Computed values

PBEsol gives Al3In3Se2S4 (space group P1, No. 1) a Debye characteristic temperature from elastic data of 272.8 K.
HSE06 predicts that FeCo3Pd (space group P1, No. 1) (P1 ordering) (remark: doubtful: it includes the strain energy of another functional's geometry) has a formation energy per atom of -0.13 eV atom⁻¹.